| Crystal | Space group | System | Method | Remark | Log10 of the equilibrium pairing constant (the pairs' concentration over the product of the lone atoms', all per host atom, in dilute solution at 100 °C) | Log10 of the equilibrium pairing constant (the pairs' concentration over the product of the lone atoms', all per host atom, in dilute solution at 400 °C) |
|---|---|---|---|---|---|---|
| cubic iridium (Ir) | No. 225 | Si-O complex (substitutional Si and off-center substitutional O on two Ir sites), 108-atom host supercell | PBEsol on rescaled r2SCAN geometries | not checked against measurements; may include binding to the vacancy beside O; the interaction reaches far, so further shells and periodic images may matter; only an order of magnitude, with no vibrational entropy | 17.1 | 9.7 |
| Ru | P63/mmc | Cu-Cu pair (Cu on Ru's site), 96-site supercell | RPBE on rescaled r2SCAN geometries | not checked against measurements; only an order of magnitude, with no vibrational entropy | 3.6 | 2.3 |
| Mo | Im-3m | B-F pair (interstitial B and F off-centre on a vacant Mo site), 108-site supercell | r2SCAN | not checked against measurements; may include binding to the vacancy beside F; the interaction reaches far, so further shells and periodic images may matter; only an order of magnitude, with no vibrational entropy | 26.1 | 14.3 |
| cubic copper (Cu) | No. 225 | substitutional Zr-F pair (both on Cu sites), 108-atom host supercell | r2SCAN | not checked against measurements; the interaction reaches far, so further shells and periodic images may matter; only an order of magnitude, with no vibrational entropy | 13.3 | 7.4 |